Simulation summary

crystal; space group; system; functional; remark; result
Ag2SnSTe2; P3m1; -; MACE-MPA-0 (machine-learned potential); without LO-TO splitting; highest Γ-point phonon frequency 181 cm⁻¹
Ba2AlNbO6; Fm-3m; biaxial ε_∥ = +1%, (111) plane; r2SCAN meta-GGA; -; volume per atom 12.9 Å3/atom
TiVSn2S8; P2/m; -1% biaxial strain in the (001) plane; HSE06+D3(BJ); -; max. atomic spin moment m_s 1.054 Bohr magnetons
Co7Al; Fm-3m; -; PET-OMat-S (machine-learned potential); -; "Voigt–Reuss–Hill shear modulus 75.85 GPa; Hill-averaged Young's modulus 194.7 GPa; C11 202.1 GPa; C12 123.7 GPa; C44 117.7 GPa; polycrystalline Poisson's ratio ν (Hill average) 0.283"